Crystal  System  Method  Result
zinc blende Al0.75Sc0.25N co-doped with 8.33% Mg and 8.33% Zr on the cation sites  zero pressure, one Al28Sc12Zr4Mg4N48 SQS  r2SCAN+rVV10  effective coordination number of Al 4.0; mean bond length of Al 1.914 Å; effective coordination number of Sc 3.9; mean bond length of Sc 2.071 Å; effective coordination number of Mg 4.0; mean bond length of Mg 2.074 Å
zinc blende AlN co-doped with 12.5% Zn and 4.17% W on the cation sites  zero pressure, one Al40Zn6W2N48 SQS  r2SCAN+rVV10  effective coordination number of Al 3.9; mean bond length of Al 1.889 Å; effective coordination number of Zn 3.7; mean bond length of Zn 2.002 Å; effective coordination number of W 3.9; mean bond length of W 1.868 Å
held-flat layered hexagonal AlN with O on the anion sublattice (6.25% of sites) and compensating vacancies on the cation sublattice (2.08% of sites)  clamped to the wurtzite phase's (0001) plane at -3% biaxial strain, Al47N45O3 cell  r2SCAN+rVV10  effective coordination number of Al 3.2; mean bond length of Al 1.751 Å; effective coordination number of N 3.2; mean bond length of N 1.754 Å; effective coordination number of O 2.0; mean bond length of O 1.702 Å
rock salt AlN with C on 4.17% of the anion sites and O on 4.17% of the anion sites  fully relaxed Al48C2N44O2 supercell  r2SCAN+rVV10  effective coordination number of Al 6.0; mean bond length of Al 2.021 Å; effective coordination number of N 6.0; mean bond length of N 2.020 Å; effective coordination number of O 5.9; mean bond length of O 2.082 Å